Computed values

Q: What does r2SCAN+rVV10//rev-vdW-DF2 give for the reaction NH3* + I* → NH2* + HI* on Ru/Si-terminated CsCl-type RuSi(110) (remark: the same calculation in rev-vdW-DF2 missed its lab check)?
A: The activation energy relative to the separately adsorbed reactants is 1.98 eV.

Task: estimate the HSE06 result for an O atom (bonded to 1 Si at 1.59 Å and 1 Ga at 1.78 Å with an angle of 131°; 1.5 Å into the amorphous SiO2 from the interface at the N face (000-1) of GaN) in a stack of SiO2 on the polar faces of GaN (remark: one small model of the interface).
Answer: ground-state IAO charge of O -0.87 e

Q: What does PBEsol on HSE06 geometries give for the O_i-O_i associate in HfO4Zr (Pc) (polar orthorhombic phase, Hf and Zr in alternate (001) planes, charge -1, spin 1/2, about C1 symmetry, nucleus: O with 1 O at 2.01 Å, 2 Zr at 2.06 to 2.10 Å and 1 Hf at 2.31 Å, part of the defect, 2.01 Å from the atom with the most spin) (remark: this charge is never the stable one)?
A: The ¹⁷O A_iso is -62.3 MHz, the ¹⁷O dipolar hyperfine coupling T (A∥ = a_iso + 2T) is -56.5 MHz, the ¹⁷O nuclear quadrupole coupling e²Qq/h is -5.57 MHz and the local spin population from Voronoi analysis is 0.357 electrons.

Q: What does CCSD(T)//ωB97X-D3(BJ) give for the gas-phase ion-pair formation e⁻ + dmbd → CH3C(CH2)CCH2⁺ + CH3⁻ + e⁻ (parent molecule: 2,3-dimethyl-1,3-butadiene) (remark: not checked against measurements)?
A: The thermochemical onset at 0 K is 11.18 eV.

Q: What does ωB97M-V//ωB97X-D3(BJ) give for the gas-phase dissociation Mo(O)Et → MoEt + O (remark: not checked against measurements)?
A: The bond cleavage energy at 0 K is 6.04 eV.

Q: What does RPBE ΔSCF on r2SCAN+rVV10 geometries give for a Cl atom (bonded to Al) of intact adsorbed AlCl3 on clean, distorted cubic TaN(100) surface (θ = 0.65 nm⁻²) (remark: its lab check passed, but had no case like this; the thin slab distorts; the surface is metastable, as it has a lower form; the slab is probably too thin, so it may be 0.4 eV off)?
A: The Cl 2p3/2 BE (vs. E_F, one-point calibration to experiment) is 200.30 eV.

Task: estimate the CCSD(T)//ωB97X-D3(BJ) result for the gas-phase dissociative ionization e⁻ + SnCp → Sn⁺ + Cp + 2 e⁻ (remark: not checked against measurements).
Answer: thermochemical onset at 0 K 9.52 eV

Task: estimate the scalar-relativistic CCSD(T) result for an isolated pair of neutral Xe and Pb atoms (lowest electronic state found, relative to the separate atoms) (remark: not checked against measurements; lacks spin-orbit coupling, which matters here).
Answer: pair potential V(r) at r = 1.2 Å 172.3 eV, pair potential V(r) at r = 1.3 Å 117.1 eV, pair potential V(r) at r = 1.4 Å 81.09 eV, pair potential V(r) at r = 1.5 Å 56.92 eV, pair potential V(r) at r = 1.6 Å 40.32 eV and pair potential V(r) at r = 1.8 Å 20.51 eV

Q: What does ωB97M-V//ωB97X-D3(BJ) give for the exchange reaction TaCl5(g) + Al(C2H5)3(g) → Ta(C2H5)Cl4(g) + Al(C2H5)2Cl(g) (remark: not checked against measurements)?
A: The enthalpy of the singlet transition state for step 2 of 2 relative to the separated reactants at 298 K is -75.5 kJ/mol.

Q: What does PBEsol ΔSCF on r2SCAN+rVV10 geometries give for a Mo atom (in F5Mo; bonded to 5 F, and to Al of the surface) of the adsorbed product of the step MoF6 → MoF5* + F* on bare Al(111) (coverage 0.91 per nm²) (remark: its lab check passed, but had no case like this; its calibration, in a metal, may not carry over; the product may have lower forms; about the mean of a spin-split line; less sure for a transition metal in a compound)?
A: The Mo 3d5/2 BE (vs. E_F, one-point calibration to experiment) is 228.82 eV.

Q: What does r2SCAN+rVV10 give for the reaction Si-C + H2 → Si-H + H-C of one molecule with one Si-C bond in Si40O40N18C10H14 model of amorphous SiOCN with 11 at.% hydrogen (at one 1.83 Å bond picked as typical, with the attacked Si bonded to 1 O, 1 N and 2 C, and the leaving C to 4 Si at angles of 105°, 107° and 117° to the bond, with the molecule beside it, before it reacts) (remark: the glass is a bond-switching model)?
A: The QTAIM charge of the attacked Si center is 2.99 e, the Bader effective charge of the departing C atom is -2.84 e, the Bader charge q of the attacking H from the incoming molecule is -0.01 e and the QTAIM charge of the transferred H atom is 0.01 e.

Q: What does ωB97X-D3(BJ) give for gaseous OsCl4⁺ (doublet, cation of: osmium tetrachloride)?
A: The ZPVE is 0.143 eV, the lowest harmonic vibrational frequency is 42 cm^-1 and the harmonic wavenumber of the highest-frequency mode is 484 cm^-1.

Q: What does scalar-relativistic r2SCAN give for the isolated neutral Zr–Ru diatomic system (minimum-energy electronic state among those found)?
A: The highest occupied molecular orbital energy at a separation of 0.7 Å is -2.57 eV, the highest occupied molecular orbital energy at a separation of 0.8 Å is -3.18 eV, the highest occupied molecular orbital energy at a separation of 0.9 Å is -3.46 eV, the highest occupied molecular orbital energy at a separation of 1 Å is -3.50 eV, the highest occupied molecular orbital energy at a separation of 1.1 Å is -3.48 eV and the highest occupied molecular orbital energy at a separation of 1.2 Å is -3.46 eV.

Task: estimate the r2SCAN+rVV10//rev-vdW-DF2 result for Ti(CH3CH(CH3)O)(CH3C(CH3)O) adsorbed on Si/Ti-terminated C54-TiSi2(131) (axes a < b < c) (remark: the same calculation in rev-vdW-DF2 missed its lab check).
Answer: energy of formation from Ti(s), CH4(g), H2O(g) and H2(g) -0.11 eV

Task: estimate the harmonic transition-state theory on r2SCAN+rVV10//rev-vdW-DF2 result for the reaction CHOH* → CH* + OH* on Si-terminated PtSi(011) (axes b < a < c) (remark: the same calculation in rev-vdW-DF2 missed its lab check on barriers; the surface itself rearranges).
Answer: 300 °C reverse rate constant per site at unit coverages, log10(k/s⁻¹) -4.7

Q: What does r2SCAN give for an In atom (neighbours O at 1.99, 2.02, 2.07 and 2.23 Å; nearest metal Zn at 2.97 Å; 2.47 Å from the defect) at an O vacancy (charge +2; the missing O was bonded to 1 In, 1 Ga and 1 Zn; nearest metals Ga at 2.1 Å, Zn at 2.1 Å, In at 2.5 Å, Ga at 3.0 Å and Zn at 3.4 Å) in amorphous InGaZnO4 (remark: not checked against measurements; a learned potential made the glass; without the cell's charged background, about 0.2 eV higher per unit of positive charge; with the core hole its sign may differ)?
A: The In 1s binding energy shift without final-state effects, relative to the In average in the defect-free film is 0.30 eV and the initial-state chemical shift of the In 1s XPS binding energy from the same atom's defect-free value is 0.71 eV.